First-principles data

## columbite-type CdV<sub>2</sub>O<sub>6</sub>
hybrid DFT (HSE06) results
calculated E<sub>gap</sub>: 3.69 eV

## Ti4Mn2C5As [P63/mmc]
DFT (PBEsol) results
calculated E<sub>gap</sub>: 0.00 eV

## MoMn<sub>4</sub>Ru<sub>3</sub> [P-6m2], double counting: fixed, bands: pbesol, kelvin: 600
PBEsol+DMFT at 600 K with a fixed double counting results
spectral weight on magnetic ions normalised to the total at the poorer edge of the DMFT energy gap, assigned 0 if there is no gap or a broad band sets it: 0.00 %

## Mn2AlSi3B24 [Pmn21]
DFT (r2SCAN) results
maximum local magnetic moment: 3.95 μB
spontaneous magnetization: 0.00 T
energetic preference for ferromagnetism over the lowest-lying alternative ordering: -25 meV per magnetic atom

## Ba<sub>3</sub>V<sub>2</sub>O<sub>7</sub> [P2<sub>1</sub>/m]
DFT (r2SCAN) results
magnetic moment per atom: 0.00 Bohr magnetons per atom

## Ca<sub>4</sub>HfSi<sub>4</sub>O<sub>14</sub>·5H<sub>2</sub>O [P1]
r2SCANh results
E<sub>form</sub>: -2.42 eV/atom

## Ho<sub>2</sub>(SO<sub>4</sub>)<sub>3</sub> [Pbcn]
hybrid DFT (HSE06) results
remark: 4f levels left out
calculated E<sub>gap</sub>: 7.89 eV

## VP [I41md]
r2SCAN+rVV10 results
magnetic moment per atom: 0.00 Bohr magnetons per atom

## Co<sub>2</sub>B [Pnma]
DFT (r2SCAN) results
E<sub>form</sub>: -0.09 eV/atom

## NiSO<sub>3</sub>·5H<sub>2</sub>O [P1]
r2SCAN+rVV10 results
ρ<sub>calc</sub>: 2.41 g/cm3
energy relative to competing phases: 49 meV atom⁻¹
E<sub>coh</sub>: 3.82 eV/atom

## MoMn<sub>2</sub>C [Cmcm], (011) surface plane, spin polarization neglected
DFT (PBEsol) results
surface formation energy: 3.29 J/m²

## Zr<sub>2</sub>Fe<sub>5</sub>SnB<sub>2</sub> [P4/mbm]
DFT (r2SCAN) results
cell volume per atom: 12.9 Å³/atom

## Cr2TiO6 [P21]
r2SCAN+U results
rigidity modulus: 113 GPa
tensile modulus: 292 GPa

## NaIn<sub>3</sub> [Pnma]
DFT (r2SCAN) results
cell volume per atom: 26.7 Å³/atom

## NiTiTe<sub>4</sub> [P4/nbm]
r2SCAN+rVV10 results
ρ<sub>calc</sub>: 6.53 g/cm3
energy relative to competing phases: 272 meV atom⁻¹
E<sub>coh</sub>: 3.57 eV/atom
DOS(E<sub>F</sub>): 0.36 per eV per atom

## Mo<sub>2</sub>Si<sub>2</sub>O<sub>7</sub> [C2/m]
r2SCANh results
calculated E<sub>gap</sub>: 3.26 eV

## CoMn<sub>2</sub>S<sub>3</sub> [R-3m]
r2SCAN+rVV10 results
calculated minimum vertical gap between the valence and conduction bands: 0.68 eV

## Mg<sub>2</sub>SiTe<sub>4</sub> [P-42c]
r2SCAN+rVV10 results
cell volume per atom: 39.5 Å³/atom

## alpha-CaAlF<sub>5</sub> [C2/c]
DFT (r2SCAN) results
ρ<sub>calc</sub>: 2.94 g/cm3
energy relative to competing phases: 5 meV atom⁻¹
E<sub>coh</sub>: 5.46 eV/atom

## Sc<sub>3</sub>C<sub>4</sub> [P4/mmm]
DFT (r2SCAN) results
ρ<sub>calc</sub>: 3.60 g/cm3
E<sub>coh</sub>: 6.63 eV/atom
DOS(E<sub>F</sub>): 0.273 per eV per atom

## YTiO<sub>3</sub> [R-3], double counting: following, bands: pbesol, kelvin: 600
PBEsol+DMFT at 600 K results
fractional character of one magnetic ion type at the poorer band-gap edge from DMFT: 83 %

## Ta<sub>5</sub>F [P2/c], spin polarization neglected
DFT (r2SCAN) results
E<sub>form</sub>: -0.60 eV/atom

## Cs4BiCu6SbF22 [Cm]
hybrid DFT (HSE06) results
calculated E<sub>gap</sub>: 3.34 eV

## MoMnRh6 [P-6m2], (0001) surface
r2SCAN+rVV10 results
surface formation energy: 2.74 J/m²